First-principles data

r2SCAN predicts that the Y-Mg-Pt-Ga compound YMgPt4Ga2 (space group R-3m) has an imaginary part of the interband dielectric function at 3 eV of 8.3 and an imaginary part of the interband dielectric function at 5 eV of 6.2.

r2SCAN predicts that the Co-Rh-Zn compound CoRh3Zn2 (space group P4/mmm) has a Vzz(Co) of -0.15 ×10²¹ V/m², an asymmetry parameter η of the Co EFG tensor of 0.00, a magnitude of the Co quadrupole coupling constant of 1.56 MHz, a frequency of the uppermost Co NQR line of 0.334 MHz, a Vzz(Zn) of -0.25 ×10²¹ V/m² and an asymmetry parameter η of the Zn EFG tensor of 0.00.

r2SCAN gives C2F6Na2O4Sb2 (space group C2/c) a 5s orbital population per Sb atom (occupied states) of 1.7, a DOS-weighted average of E − E_VBM over occupied Sb 5s states of -5.79 eV, a 5p orbital population per Sb atom (occupied states) of 1.2, a DOS-weighted average of E − E_VBM over occupied Sb 5p states of -4.29 eV, a 2p orbital population per C atom (occupied states) of 1.9 and a DOS-weighted average of E − E_VBM over occupied C 2p states of -6.60 eV.

r2SCAN gives CFe2GeZr (space group Cmcm) a Vzz(Ge) of 5.51 ×10²¹ V/m², an asymmetry parameter η of the Ge EFG tensor of 0.52, a magnitude of the Ge quadrupole coupling constant of 26.1 MHz, a frequency of the uppermost Ge NQR line of 4.25 MHz, a Vzz(C) of -2.35 ×10²¹ V/m² and an asymmetry parameter η of the C EFG tensor of 0.29.

r2SCAN+rVV10 gives Cs2SnO2 (space group P212121) a formation energy per atom of -1.58 eV per atom.

r2SCAN gives the Sc-Rh-Zn compound Sc2Rh3Zn2 (space group C2/m) an average QTAIM atomic volume of Sc of 10.1 Å3, an average QTAIM atomic volume of Rh of 20.5 Å3 and an average QTAIM atomic volume of Zn of 13.8 Å3.

r2SCAN predicts that TiNi14Al (space group P4/mmm) has an average volume per atom of 10.9 Å3/atom.

r2SCAN gives Y4IrPd2 (space group R-3m) a Fermi-level DOS projected onto Y 4d orbitals (per eV per Y atom) of 0.42, a Fermi-level DOS projected onto Ir 5d orbitals (per eV per Ir atom) of 0.17 and a Fermi-level DOS projected onto Pd 4d orbitals (per eV per Pd atom) of 0.11.